Simulation summary

Formula; System; Functional; Remark; Desorption energy of the gaseous product [eV]
OH-terminated amorphous SiO2 (4.1 OH nm⁻²); reaction O-H* + SiH3(NiPr2) → O-SiH2(NiPr2)* + H2 (first ligand exchange), in-plane supercell area of 1.45 nm²; HSE06-D3(BJ)//r2SCAN+rVV10; "not checked against measurements; includes a rearrangement after desorption; one patch of a glass that a learned potential made"; -0.22
H-covered Si(001)-2×1, strained by +1.5% in its plane; "reaction H* + H* → H2(g) (recombinative desorption; both atoms leave one Si atom) with both atoms from the first of two neighbouring top atoms that aren't dimerised (SiH-H and SiH-H), 2.44 nm² cell"; HSE06-D3(BJ)//r2SCAN+rVV10; "not checked against measurements; includes a rearrangement after desorption"; -0.06